Computed values

We ran PET-OMat-S (machine-learned potential) on In₅FeZr₆ [No. 71] and found that its arithmetic mean of the Voigt and Reuss shear moduli is 33.98 GPa, its VRH Young's modulus is 90.30 GPa, its isotropic Poisson ratio (VRH) is 0.329, its longitudinal wave speed c_L in a polycrystal is 4.174 km/s, its aggregate shear-wave velocity V_S is 2.109 km/s and its Debye temperature derived from elastic moduli is 253.8 K.

We ran EAM (force field) on Ni₂Ta₃ [No. 139] and found that its cell volume per atom is 15 Å3/atom.

When zinc silicon diarsenide (ZnSiAs₂) [No. 33] is calculated with PBE0, the calculated band gap E_g is 2.4 eV. In experiments on ZnSiAs2 (chalcopyrite, I-42d), the band gap is 1.7 eV (300 K, direct).

When GaNiPd₂ [No. 123] is calculated with PET-OMat-S (machine-learned potential), the formation enthalpy is -0.4 eV/atom.